First-principles data

## MgNi4P2 in P42/mnm, Al substituting for Mg, 1 in 4
r²SCAN results
DOS near E_F (about ±0.4 eV): 0.505 states/eV per atom

## AuBaGa2 in Cmcm, orthorhombic, (001)-oriented surface, 3.6 Å slab
PET-MAD-S 1.6 (machine-learned potential) results
surface energy: 0.82 J m⁻²

## Al4As6GaIn in Cm, monoclinic
PET-OMAD-S (machine-learned potential) results
volume: 23.7 A^3/atom

## O4Y2Zn in C2/m, monoclinic, Lu_Y center (site 2 of 2), 1 out of 8
RS-DDH results
theoretical largest E_g near the Fermi energy: 5.481 eV
theoretical HOMO-LUMO gap: 5.481 eV

## KLi2SbSe4 in I-42m, tetragonal, Bi_Se center, 1 out of 16
MS1 results
remark: doubtful
total magnetic moment per cell: 0.332 Bohr magnetons
largest on-site spin moment: 0.090 Bohr magnetons

## CrMo in Cmmm, orthorhombic, (010)-oriented surface, 6.4 Å slab
PBEsol results
remark: doubtful
E_vac − E_F: 4.78 eV

## ordered Ga0.75In0.25As0.875Sb0.125 in Cm, monoclinic
HSE06 results
theoretical E_gap: 0.76 eV

## Mn3Se2Sn2 in R-3m, rhombohedral, Sb_Sn center (12-fold site), 1 out of 8
PBEsol results
DOS near E_F (about ±0.4 eV): 0.584 states/eV per atom
spin polarisation near the Fermi level: -13.68 %
total magnetic moment per cell: 21.44 Bohr magnetons
largest on-site spin moment: 1.905 Bohr magnetons